crystal & case & method & average DOS within approximately ±0.2 eV of the Fermi level [states/eV per atom] \\
\hline
tetragonal YC₂ & (001)-oriented surface, 6.1-Å-thick slab & HSE & 0.251 \\